r²SCAN+rVV10 gives Pa2VS6 [C2/m] a formation energy per atom of -1.7 eV/atom.
r2SCAN meta-GGA gives ZrGa [I41/amd] a formation energy per atom of -0.7 eV/atom.
r²SCAN+rVV10 gives AlP (110) [F-43m] covered by Si3N4 (10-10) [P31c] an ideal work of separation (W_sep) of 2.28 J/m^2, a shortest nearest-neighbour distance across the interface of 1.77 Å and an interface dipole barrier of 1.53 eV.
HSE06 with spin–orbit coupling gives the junction between In0.4375Al0.5625As0.25P0.75 and In0.0625Ga0.9375As0.875P0.125, strained to GaAs (110) a conduction band discontinuity ΔE_c (positive if higher in In0.0625Ga0.9375As0.875P0.125) of -0.116 eV, a valence band discontinuity ΔE_v (positive if higher in In0.4375Al0.5625As0.25P0.75) of -0.557 eV, a calculated E_g(In0.4375Al0.5625As0.25P0.75) of 2.00 eV and a calculated E_g(In0.0625Ga0.9375As0.875P0.125) of 1.32 eV.
r²SCAN+rVV10 gives the Cu (111)/bixbyite-structured Y2O3 (110) interface a vertical distance across the interface of 2.12 Å.
r²SCAN+rVV10 predicts that RuAl (110) [Pm-3m] covered by Ir (110) [Fm-3m], lattice match 3 has an ideal work of separation (W_sep) of 5.12 J/m^2, a shortest nearest-neighbour distance across the interface of 2.41 Å and a contact potential of 0.509 eV.
r²SCAN+rVV10 with HSE06 band edges predicts that the Pt (111) [Fm-3m]/MgSiN2 (100) [Pna2_1] contact (remark: this method failed a lab check: a barrier's change between two metals on one substrate) has an E_c − E_F at the interface of 3.57 eV and an E_F − E_v at the interface of 2.02 eV.
r²SCAN+rVV10 predicts that Fm-3m Ag(111) on P63/mmc MoSe2(0001), fit 2 has a shortest nearest-neighbour distance across the interface of 2.77 Å and an interface dipole barrier of 0.0687 eV.
r²SCAN with HSE06 band edges predicts that TiSi2 on Ga2AsP(110) (remark: this method failed a lab check: a barrier's change between two contacts on one III–V crystal; this method failed a lab check: a barrier's change between two nitrides or other such compounds on Si or Ge) has an E_c − E_F at the interface of 1.01 eV and an E_F − E_v at the interface of 0.800 eV.
r2SCAN meta-GGA predicts that FeCo2Sn3 [Pmma] has a net magnetization of 0.0 μB/atom.
r2SCAN meta-GGA predicts that trigonal Ga1 O3 Si1 [P-31m, trigonal] has an elastic shear modulus of 80 GPa and an elastic modulus of 205 GPa.
r²SCAN+rVV10 predicts that Rb2Se (110) [Fm-3m] covered by KErS2 (10-14) [R-3m] has an ideal work of separation (W_sep) of 0.386 J/m^2, a shortest nearest-neighbour distance across the interface of 2.95 Å and an interface dipole barrier of 1.01 eV.
r2SCAN meta-GGA gives tetragonal As2 Cu1 Ge1 [I-42d, tetragonal] a formation energy per atom of 0.0 eV/atom.
r²SCAN+rVV10 gives the CoSi2 (111)–single-layer ZrS3 interface an unrelaxed interfacial cleavage energy of 0.331 J/m^2, an out-of-plane spacing between the 2D layer and the electrode of 3.23 Å, a contact work function of 5.26 eV and an E_vac(with sheet) − E_vac(without sheet) of -0.274 eV.
r²SCAN+rVV10 with HSE06 band edges predicts that a film of RbBr (100) [Fm-3m] on BeSiN2 (010) [Pna2_1] has a valence band discontinuity ΔE_v (positive if higher in RbBr) of -1.21 eV and a conduction band discontinuity ΔE_c (positive if higher in RbBr) of -2.36 eV.
r²SCAN+rVV10 with HSE06 band edges predicts that Fm-3m Li2Se(110) on P21/m TiS3(001) has a valence band discontinuity ΔE_v (positive if higher in Li2Se) of 0.151 eV and a conduction band discontinuity ΔE_c (positive if higher in Li2Se) of 2.74 eV.
r²SCAN+rVV10 gives TaN (100) [Fm-3m] covered by NbN (100) [Fm-3m], lattice match 2 an ideal work of separation (W_sep) of 1.79 J/m^2, a shortest nearest-neighbour distance across the interface of 2.09 Å and a contact potential of -0.233 eV.
r²SCAN+rVV10 gives ZnTe (110) [F-43m] covered by Sr3BiN (110) [Pm-3m] an ideal work of separation (W_sep) of 0.491 J/m^2, a shortest nearest-neighbour distance across the interface of 2.69 Å and an interface dipole barrier of -1.65 eV.
r²SCAN+rVV10 predicts that WS2 on GaSe has an interfacial binding energy (E_b) of 14.8 meV Å⁻², a d_interlayer of 3.52 Å and an interfacial dipole step ΔV of 0.0493 eV.
r²SCAN+rVV10 gives TiN(001) on Ta2C(01−11) (anti-CdI2 structure) a separation work of 2.90 J/m^2, a metal–substrate work of adhesion W_a (not exceeding 2σ_metal) of 2.90 J/m^2, a contact angle of 51.3 ° and a vertical distance across the interface of 2.11 Å.
r2SCAN meta-GGA predicts that GaTa on amorphous ZrO2 (remark: a learned potential made the glass) has a work function of the separated electrode of 4.28 eV and a work of separation with slabs frozen at the interface geometry of 1.32 J/m^2.
r²SCAN+rVV10 with HSE06 band edges predicts that Fm-3m HfC(100) on Fm-3m NaF(100), fit 2 (remark: this method failed a lab check: a barrier's change between two metals on one substrate) has an E_c − E_F at the interface of 2.94 eV and an E_F − E_v at the interface of 5.90 eV.
r²SCAN+rVV10 predicts that InGaN2 (010) [Pmc2_1] [wurtzite (10-10)] covered by Re (10-11) [P6_3/mmc] has a shortest nearest-neighbour distance across the interface of 2.05 Å and an interface dipole barrier of 1.13 eV.
r²SCAN+rVV10 with HSE06 band edges predicts that a film of SrTa2O6 (100) [Pnma] on CdZnTe2 (100) [P-4m2] [zincblende (110)], lattice match 2 has a valence band discontinuity ΔE_v (positive if higher in SrTa2O6) of -3.51 eV and a conduction band discontinuity ΔE_c (positive if higher in SrTa2O6) of -0.239 eV.
r²SCAN+rVV10 predicts that CuGaO2 (01-12) [R-3m] covered by Ag (100) [Fm-3m] has a shortest nearest-neighbour distance across the interface of 2.61 Å and an interface dipole barrier of 0.156 eV.
r²SCAN+rVV10 with HSE06 band edges gives a film of Si3N4 (10-10) [P31c] on BiFeO3 (11-20) [R3c] a valence band discontinuity ΔE_v (positive if higher in Si3N4) of 1.57 eV and a conduction band discontinuity ΔE_c (positive if higher in Si3N4) of 4.34 eV.
r²SCAN+rVV10 with HSE06 band edges predicts that P4/nmm WO3(001) on I4/mmm BaO2(001) has a valence band discontinuity ΔE_v (positive if higher in WO3) of -1.28 eV and a conduction band discontinuity ΔE_c (positive if higher in WO3) of -3.47 eV.
r²SCAN+rVV10 predicts that TiC (100) [Fm-3m] covered by CuAu3 (100) [Pm-3m], lattice match 2 has an ideal work of separation (W_sep) of 2.54 J/m^2, a shortest nearest-neighbour distance across the interface of 1.98 Å and a contact potential of 0.414 eV.
r²SCAN+rVV10 with HSE06 band edges predicts that the MoSeTe/WS2 vdW heterojunction has a conduction band discontinuity ΔE_c (positive if higher in MoSeTe) of 0.353 eV.
r²SCAN+rVV10 with HSE06 band edges predicts that R-3 MgPdF6(0001) on P41212 SiO2(101) has a valence band discontinuity ΔE_v (positive if higher in MgPdF6) of 0.000428 eV and a conduction band discontinuity ΔE_c (positive if higher in MgPdF6) of -3.32 eV.
r²SCAN+rVV10 with HSE06 band edges predicts that the Cr (110)/Ga2O3 (0001) (corundum type) interface has an E_c − E_F at the interface of 1.25 eV.
r²SCAN+rVV10 with HSE06 band edges predicts that a film of BaS (100) [Fm-3m] on BaZrO3 (100) [Pm-3m] has a valence band discontinuity ΔE_v (positive if higher in BaS) of 1.53 eV and a conduction band discontinuity ΔE_c (positive if higher in BaS) of -0.0885 eV.